Task: estimate the r²SCAN result for trigonal Ba3SrRh2O9 (barium strontium rhodium oxide) [P-3m1, No. 164].
Answer: electrons per atom (filled shells, Ba 5p) 5.9, band centre from the Fermi level (filled shells, Ba 5p) -11.59 eV, electrons per atom (filled shells, Rh 4d) 6.7, band centre from the Fermi level (filled shells, Rh 4d) -4.45 eV, electrons per atom (filled shells, O 2p) 5.0 and band centre from the Fermi level (filled shells, O 2p) -2.79 eV

Task: estimate the r²SCAN result for orthorhombic GdY2Pd3In3 intermetallic [Amm2, No. 38].
Answer: electrons per atom (filled shells, Gd 5d) 2.1, band centre from the Fermi level (filled shells, Gd 5d) -2.31 eV, electrons per atom (filled shells, Gd 4f) 7.1, band centre from the Fermi level (filled shells, Gd 4f) -5.45 eV, electrons per atom (filled shells, Y 4d) 2.0 and band centre from the Fermi level (filled shells, Y 4d) -2.23 eV

Task: estimate the r2SCAN+U result for Y2BiPuO8 [Cmmm].
Answer: electrons per atom (filled shells, Y 4d) 1.1, band centre from the valence band top (filled shells, Y 4d) -2.62 eV, electrons per atom (filled shells, Bi 6s) 1.0, band centre from the valence band top (filled shells, Bi 6s) -8.61 eV, electrons per atom (filled shells, Bi 6p) 1.1 and band centre from the valence band top (filled shells, Bi 6p) -4.02 eV

Task: estimate the r²SCAN result for SrAuZn2Ge [I4mm].
Answer: electrons per atom (filled shells, Au 5d) 9.8, band centre from the Fermi level (filled shells, Au 5d) -4.91 eV, electrons per atom (filled shells, Zn 3d) 10, band centre from the Fermi level (filled shells, Zn 3d) -7.46 eV, electrons per atom (filled shells, Ge 4s) 1.7 and band centre from the Fermi level (filled shells, Ge 4s) -8.59 eV